{"compound": "wurtzite aluminum nitride", "space_group": "P63mc", "system": "pair made of a S dopant on a N site and an Al monovacancy, charge +1, spin 3/2, about Cs symmetry, nucleus: S with 3 Al at 2.26 to 2.30 Å, part of the defect, 2.93 Å from the atom with the most spin", "method": "hybrid DFT (HSE06)", "remark": "the ground state is unsure; the isotropic part lacks core polarization", "³³S A-tensor eigenvalue with the smallest absolute value [MHz]": 29.7, "principal component of A(³³S) with the second-largest magnitude [MHz]": 29.9, "³³S A-tensor eigenvalue with the largest absolute value [MHz]": 40.2}
{"compound": "carbon", "space_group": "Fd-3m", "system": "pair made of a substitutional Be atom and a substitutional Mg atom, charge -1, spin 1/2, about Cs symmetry, nucleus: C with 4 C at 1.53 to 1.55 Å, 2.38 Å from the atom with the most spin, mean of 2 alike", "method": "r2SCAN on HSE06 geometries", "remark": "in a test radical the isotropic part was over 25% off the all-electron value", "carbon-13 contact hyperfine coupling [MHz]": 28.6, "axial component b of the carbon-13 hyperfine tensor (A∥ = a + 2b) [MHz]": 4.77}
{"compound": "one Hf atom on free-standing monolayer 1H-NbS2 with two S vacancies, one in each face and as close as they can be", "system": "at the transition state for passing through", "method": "rev-vdW-DF2", "out-of-plane distance from the center plane of the sheet [Å]": 1.48, "atoms-in-molecules (AIM) charge on Hf [e]": 1.21, "Hf magnetic moment (Hirshfeld) [Bohr magnetons]": 0.00, "total spin moment of the cell [Bohr magnetons]": 0.0, "shortest hafnium–sulfur distance [Å]": 2.42, "shortest hafnium–niobium distance [Å]": 2.93}
{"compound": "amorphous HfO2 with a surface OH density of 6.7 nm⁻²", "system": "surface Hf atom (bonded to 6 O, and to Cl of the adsorbate; 3.0 Å below the adsorbate-free surface's top heavy atom) beside intact adsorbed AlMeCl2, areal coverage of 0.84 per square nanometer", "method": "r2SCAN ΔSCF on r2SCAN+rVV10 geometries", "remark": "its lab check passed, but had no case like this; one small patch, and a learned potential made the glass; partly dissociated, with a bond stretched by over 18%; less sure for a transition metal in a compound", "Hf 4f7/2 BE shift from the substrate signal [eV]": 0.50, "initial-state part of BE(Hf 4f7/2) − BE(substrate Hf 4f7/2) [eV]": 0.44, "Hf 4f7/2 XPS shift due to final-state effects, measured from the substrate's own peak [eV]": 0.06}
{"compound": "alpha-quartz silica", "system": "Ir dopant on a Si site, charge -1, spin 1, about C2 symmetry, nucleus: O with 2 Si at 1.60 to 1.62 Å, 4.34 Å from the atom with the most spin, mean of 2 alike", "method": "DD-PBE0 on HSE06 geometries", "¹⁷O hyperfine coupling (A_xx + A_yy + A_zz)/3 [MHz]": -1.00, "anisotropic ¹⁷O hyperfine coupling constant b (A∥ = a + 2b) [MHz]": -0.31, "e²qQ/h for ¹⁷O [MHz]": -5.06, "spin density integrated over the atom's Voronoi cell [electrons]": 0.003}
{"compound": "adsorbate-free Ru(0001)", "system": "loss peak (mostly the C-H stretch of CH3 bonded to N; the higher in wavenumber of 2 such) in the infrared difference spectrum (after less before, reacting groups only, field normal to the surface, 20 cm-1 line width) of the step SiMe3* → SiMe2* + Me* (earlier: SiMe3(NMe2) dissociates at its bond to NMe2), 1.0 nm² supercell", "method": "r2SCAN+rVV10", "remark": "such values missed their lab check in r2SCAN+rVV10; the product may have lower forms", "harmonic vibrational frequency [1/cm]": 2968}
{"compound": "p(2×2)-O/Pt(111) (0.25 ML, fcc hollow)", "system": "O atom (in C2H3O; bonded to C, and to Pt of the surface) of reacted acetic acid (split into C2H3O (on O and Pt) and OH (on Pt)), areal coverage of 0.94 per square nanometer", "method": "PBEsol ΔSCF on r2SCAN+rVV10 geometries", "remark": "not checked against measurements; other products may be lower", "O 1s binding energy shift relative to O bonded to C in gas-phase AcOH (work function of the adsorbate-free surface added) [eV]": -1.44}
{"compound": "polar orthorhombic (Pca21) HfO2 with Nd on 6.25% of the cation sites and compensating vacancies on 1.56% of the O sites", "system": "(001) film at 0% biaxial strain, one quasi-random Hf30Nd2O63 cell, uniform polarization reversal with the polar and spacer layers swapping roles", "method": "DFT (PBEsol)", "remark": "the same calculation in r2SCAN+rVV10 missed its lab check; real films switch at far lower fields", "intrinsic E_c from the steepest slope of the path (forward) [MV/cm]": 16.2, "intrinsic coercive field for backward switching, from the steepest slope of the energy path [MV/cm]": 9.8}
{"compound": "α-alumina", "system": "pair made of a N dopant on an O site and an interstitial Cu atom, charge +2, spin 1, about C1 symmetry, nucleus: Cu with 5 O at 1.93 to 2.01 Å, 1 N at 1.94 Å and 2 Al at 2.26 to 2.28 Å, part of the defect and with the most spin", "method": "hybrid DFT (HSE06)", "remark": "transition-metal guests' couplings missed their lab check; much of the isotropic part may be the PAW potential's error; the orbital term is left out, and may be large", "Fermi contact contribution to the ⁶³Cu hyperfine coupling [MHz]": -229}
{"compound": "Ge(110) surface with each topmost Ge atom bonded to one H atom", "system": "etch step (*Ge)(*GeH)2Ge• + BCl3(g) → (*Ge)(*GeH)2GeCl + BCl2(g) (the dangling bond taking Cl from BCl3), 1.36 nm² supercell", "method": "r2SCAN+rVV10", "remark": "not checked against measurements; the product is barely a minimum", "final-state energy relative to the separated reactants (products still adsorbed) [eV]": 0.94, "E_des of the gaseous product [eV]": 0.28}
{"compound": "reaction Ir(MeCp)(cod)* → Ir(cyclo[CCH2CH2CHCHCH2CH2CH])(MeCp)* + H* on Ir(111) precovered with 3.7 N per nm²", "system": "1.61 nm² cell, cod: 1,5-cyclooctadiene", "method": "harmonic transition-state theory on optB88-vdW//rev-vdW-DF2", "remark": "the same calculation in rev-vdW-DF2 missed its lab check on clean surfaces' barriers", "log10 k_fwd (s⁻¹) at 200 °C": 7.4, "log10 k_fwd (s⁻¹) at 300 °C": 8.4, "log10 k_fwd (s⁻¹) at 400 °C": 9.1}
{"compound": "fluorinated ZnO(10-10) (wurtzite) with F at 11.9 per nm²", "system": "F atom (in C5HF6O2; bonded to C; one of 6 alike) of reacted hexafluoroacetylacetone (enol) (split into C5HF6O2 (on Zn) and H (on O)), areal coverage of 0.75 per square nanometer", "method": "r2SCAN+rVV10", "remark": "the surface is metastable, as it has a lower form; other products may be lower", "fluorine–carbon bond length [Å]": 1.34, "perpendicular height above the outermost heavy atom of the adsorbate-free substrate [Å]": 1.9}
{"compound": "hafnon (hafnium silicate)", "system": "pair made of a N dopant on an O site and an Y dopant on a Hf site, charge 0, spin 1, about Cs symmetry, nucleus: O with 1 Si at 1.58 Å, 1 Hf at 2.13 Å and 1 Y at 2.38 Å, 2.61 Å from the atom with the most spin", "method": "r2SCAN on HSE06 geometries", "remark": "in a test radical the isotropic part was over 25% off the all-electron value", "¹⁷O hyperfine coupling (A_xx + A_yy + A_zz)/3 [MHz]": -3.71, "anisotropic ¹⁷O hyperfine coupling constant b (A∥ = a + 2b) [MHz]": -3.07}
{"compound": "Si-doped monoclinic Hf0.75Zr0.25O2 (P21/c) with 6.25% of cation sites substituted", "system": "relaxed lattice parameters and positions (zero stress), one Hf23Zr7Si2O64 SQS, no configurational averaging", "method": "DFT (r2SCAN)", "remark": "not checked against measurements", "direction-averaged optical permittivity": 4.52}
{"compound": "CH3O adsorbed on Mo(110) with a precoverage of 7.1 CO nm⁻²", "system": "1.12 nm² surface supercell", "method": "r2SCAN+rVV10//rev-vdW-DF2", "remark": "the same calculation in rev-vdW-DF2 missed its lab check on clean surfaces", "formation energy relative to CH4(g), H2O(g) and H2(g) [eV]": -0.57, "shift in adsorption energy vs. the clean surface (positive if weaker) [eV]": 0.00}
{"compound": "a-In-Zn-O (In:Zn = 5:1) containing an H_i defect", "system": "averaged over 15 sites with 2 In around the site, E_F at the CBM, relative to ½H2", "method": "hybrid DFT (HSE06)", "remark": "a learned potential made the glass; not checked against measurements", "E_f (q = -1, hydride only at q = -1) [eV]": 1.49}
{"compound": "Ti substituting for Al at the Σ5 (310)[001] symmetric tilt grain boundary in θ-CuAl2", "system": "boundary loaded with 1.1 solute atoms per nm²", "method": "LAK + Landauer transport", "remark": "the same calculation in r2SCAN missed its lab check on pure metals' clean boundaries; may include another fault beside the boundary; may not be converged", "segregation-induced change in GB specific resistance [fΩ m²]": 0.136, "ASR (area-specific resistance) [fΩ m²]": 0.660, "average electron reflection coefficient [%]": 37.5, "ballistic Landauer conductance per unit area [×10¹⁵ S/m²]": 0.5687}
{"compound": "B-doped silica glass with B/Si = 4/15 (simulated as Si30B8O72)", "system": "reaction Si-O + H2 → Si-H + H-O of one molecule with one Si-O bond, at a single typical bond 1.63 Å long, where the attacked silicon has 4 Si–O bonds and the leaving oxygen has 2 O–Si bonds 124° apart, ahead of the molecule's arrival", "method": "r2SCAN+rVV10", "remark": "the glass is a bond-switching model", "partial charge of the attacked silicon from Bader analysis [e]": 3.25, "partial charge (Bader) on the leaving O [e]": -1.63}
{"compound": "N substituting for O near the a-Al2O3/a-InGa3Zn2O8 interface", "system": "2.5 Å from interface 1 on the amorphous InGa3Zn2O8 side", "method": "TASK", "remark": "one site in one model; includes a wider rearrangement of the stack; an unsure charge correction; the same calculation in HSE06 missed its lab check", "(+5/-1) charge transition level above the a-InGa3Zn2O8 VBM [eV]": 1.25}
{"compound": "cubic boron arsenide", "space_group": "F-43m", "system": "interstitial W atom, neutral defects at 1e20 cm⁻³", "method": "r2SCAN + T-matrix and Boltzmann transport", "remark": "this method missed its lab check; rough, as a distortion around the defect is nearly unstable", "average phonon-defect relaxation rate 1/τ at 1.5 THz, force-constant change only [ns⁻¹]": 2.6, "average phonon-defect relaxation rate 1/τ at 2 THz, force-constant change only [ns⁻¹]": 13, "average phonon-defect relaxation rate 1/τ at 3 THz, force-constant change only [ns⁻¹]": 440, "average phonon-defect relaxation rate 1/τ at 4 THz, force-constant change only [ns⁻¹]": 94, "average phonon-defect relaxation rate 1/τ at 6 THz, force-constant change only [ns⁻¹]": 140, "average phonon-defect relaxation rate 1/τ at 8 THz, force-constant change only [ns⁻¹]": 140}
{"compound": "B_Ta in a-TaB2", "system": "arithmetic mean over sites", "method": "RPBE on r2SCAN geometries", "remark": "not checked against measurements; a learned potential made the glass; some hops differ from the host atom's; sites were chosen for an easy hop of the host's atom", "binding energy to a neighboring Ta vacancy (positive = attractive) [eV]": -0.03}
{"compound": "fluorinated anatase TiO2(101), with 5.2 terminal F and 5.2 bridging F per nm², after adsorbing 5.2 HF per nm²", "system": "surface unit cell of 1.16 nm²", "method": "RPBE//r2SCAN+rVV10", "remark": "a rebuilt layer, which a real surface needn't reach", "shift of the vacuum level from the unmodified surface, relative to the potential deep in the slab [eV]": -0.37}
{"compound": "H-passivated Si(110) (initially one H per top-layer Si) with HCl added at a coverage of 4.8 nm⁻²", "system": "recoil ejection of H from the surface, H atom 0.81 Å below the topmost atom, with 1 H-Si bond to the surface, recoil along the outward surface normal, 1.25 nm² cell, 0 K", "method": "DFT (r2SCAN)", "pre-recoil H–Si bond distance between the kicked species and the surface [Å]": 1.48, "Bader effective charge of the struck hydrogen atom before momentum transfer [e]": -0.62}
{"compound": "zinc-blende Si0.5Ge0.5", "system": "Pd dopant on a Si site, an ordered alloy, charge -1, spin 1/2, about C1 symmetry, nucleus: Pd with 4 Ge at 2.39 to 2.42 Å, part of the defect and with the most spin", "method": "PBEsol on HSE06 geometries", "remark": "not the lowest state that a search found; the ground state is unsure; sensitive to the k-mesh", "spin density integrated over the atom's Voronoi cell [electrons]": 0.111}
{"compound": "gaseous Si(OMe)2(OiPr)", "system": "name: isopropoxodimethoxosilicon", "method": "binary-encounter-Bethe (BEB) theory on G0W0 levels//ωB97X-D3(BJ)", "remark": "not checked against measurements", "electron energy at the ionization cross section maximum [eV]": 78}
{"compound": "H loss from CH3CHCH2* to give CH3CHCH* and H* on the Si-terminated (111) facet of CoSi2 already carrying 16.1 Si adatoms per nm²", "system": "1.12 nm² surface supercell", "method": "RPBE//rev-vdW-DF2", "remark": "not checked against measurements", "ΔE_rxn (species adsorbed separately) [eV]": 0.13}
{"compound": "one adsorbed Fe atom on an Cu(110) substrate", "method": "r2SCAN+rVV10", "remark": "the adatom is metastable, as it's lower once it enters or rearranges the surface", "d(ad–Cu), shortest, most stable site [Å]": 2.36, "adatom height at the lowest-energy site, relative to the outermost atom of the clean surface [Å]": 1.13, "Bader charge at the most stable site [e]": 0.33, "absolute Hirshfeld spin moment of the adatom at its most stable site [Bohr magnetons]": 3.23}
{"compound": "Si at the Σ19 (116)[1-10] symmetric tilt grain boundary in bcc W", "system": "most stable interstitial site, one solute atom per 0.62 nm²", "method": "DFT (r2SCAN)", "remark": "this method missed its lab check", "solute binding energy relative to a substitutional site in bulk W, negative if bound [eV]": -1.80}
{"compound": "a-InZnO (In:Zn = 1:1)", "system": "In atom (bonded to 6 O at 2.11 to 2.34 Å), quenched, defect-free, sample ID 5", "method": "r2SCAN with semicore states", "remark": "such values missed their lab check, which had only other elements; a learned potential made the glass", "¹¹⁵In nuclear quadrupole coupling constant (C_Q) [MHz]": -95}
{"compound": "zinc-blende ZnSe", "space_group": "F-43m", "system": "Ir on Zn's site", "method": "DFT (r2SCAN)", "remark": "the spin is unsure", "unpaired-spin count for q = +2": 1, "unpaired-spin count for q = 0": 3, "unpaired-spin count for q = -1": 2, "Ir site-projected magnetic moment inside the PAW augmentation sphere, defect charge +2 [Bohr magnetons]": 0.55, "Ir site-projected magnetic moment inside the PAW augmentation sphere, defect charge 0 [Bohr magnetons]": 1.78, "Ir site-projected magnetic moment inside the PAW augmentation sphere, defect charge -1 [Bohr magnetons]": 1.26}
{"compound": "transition state of the gas-phase protolysis InCp + PH3 → In(PH2) + CpH", "system": "singlet reaction channel", "method": "ωB97X-D3(BJ)", "abs(ν_imag) [1/cm]": 1318, "net Hirshfeld charge on the first reactant moiety [e]": 0.01}
{"compound": "C-type yttrium oxide", "system": "pair made of a Ge dopant on an Y site and an Y monovacancy, charge -1, spin 1/2, on the Y site with 6 O at a mean 2.28 Å and the Y site with 6 O at a mean 2.28 Å, about C1 symmetry, nucleus: Ge with 4 O at 1.76 to 1.81 Å, part of the defect, 2.85 Å from the atom with the most spin", "method": "PBEsol on HSE06 geometries", "remark": "this charge is never the stable one; the isotropic part lacks core polarization", "a_iso(⁷³Ge) [MHz]": 2.59, "anisotropic ⁷³Ge hyperfine coupling constant b (A∥ = a + 2b) [MHz]": 0.07}